DFT results

bare Si(111), with adatoms and rest atoms (2×2), surface Si atom (bonded to 4 Si; 2.1 Å below the adsorbate-free surface's top heavy atom; one of 2 alike) beside reacted HF (split into F (on Si) and H (on Si)), coverage = 0.65/nm2
functional: r2SCAN ΔSCF on r2SCAN+rVV10 geometries
remark: the real surface's full reconstruction is left out; other products may be lower
Si 2p3/2 core ionization energy (relative to the vacuum level of the surface with no adsorbate, calibrated using one experimental peak): 103.91 eV
ΔBE(Si 2p3/2) vs. the substrate peak: -0.17 eV
Si 2p3/2 initial-state shift vs. the substrate line: -0.23 eV
final-state component of the Si 2p3/2 CLS (referenced to the substrate line): 0.06 eV

AlN(10-10) fully covered with Al-NH2 and N-H groups (one NH2 per top Al, one H per top N), Si atom (in SiH3; bonded to 3 H, and to N of the surface) of the adsorbed product of the step N-H* + SiH3(NiPr2) → N-SiH3* + HNiPr2, coverage = 1.08/nm2
functional: PBEsol ΔSCF on r2SCAN+rVV10 geometries
remark: its lab check passed, but had no case like this; the product may have lower forms
Si 2p3/2 core ionization energy (relative to the vacuum level of the surface with no adsorbate, calibrated using one experimental peak): 104.99 eV

clean 4H-SiC(11-20) surface, surface Si atom (bonded to 3 C, and to C of the adsorbate; level with the adsorbate-free surface's top heavy atom) beside intact adsorbed pyridine, coverage = 0.93/nm2
functional: r2SCAN ΔSCF on r2SCAN+rVV10 geometries
Si 2p3/2 core ionization energy (relative to the vacuum level of the surface with no adsorbate, calibrated using one experimental peak): 105.14 eV
ΔBE(Si 2p3/2) vs. the substrate peak: -0.39 eV
Si 2p3/2 initial-state shift vs. the substrate line: -0.54 eV
final-state component of the Si 2p3/2 CLS (referenced to the substrate line): 0.15 eV

H/Si0.5Ge0.5(100)-(2×1) with two H per dimer, one on each atom, surface Si atom (bonded to 3 Ge, and to Si of the adsorbate; level with the adsorbate-free surface's top heavy atom) beside the adsorbed product of the step Si-H* + SiH2(NEt2)2 → Si-SiH2(NEt2)* + HNEt2, coverage = 0.82/nm2
functional: PBEsol ΔSCF on r2SCAN+rVV10 geometries
remark: its lab check passed, but had no case like this; one random arrangement of the alloy; the product may have lower forms
Si 2p3/2 core ionization energy (relative to the vacuum level of the surface with no adsorbate, calibrated using one experimental peak): 103.95 eV
ΔBE(Si 2p3/2) vs. the substrate peak: -0.14 eV

bare β-Si3N4 (0001) surface, Si atom (bonded to 2 H and 2 N, and to N of the surface) of intact adsorbed SiH2(NEt2)2, coverage = 0.67/nm2
functional: r2SCAN ΔSCF on r2SCAN+rVV10 geometries
remark: its lab check passed, but had no case like this; the surface is metastable, as it has a lower form; partly dissociated, with a bond stretched by over 18%; at best metastable, as a reacted form is lower
Si 2p3/2 core ionization energy (relative to the vacuum level of the surface with no adsorbate, calibrated using one experimental peak): 106.76 eV
ΔBE(Si 2p3/2) vs. the substrate peak: -0.05 eV
Si 2p3/2 initial-state shift vs. the substrate line: -0.12 eV
final-state component of the Si 2p3/2 CLS (referenced to the substrate line): 0.07 eV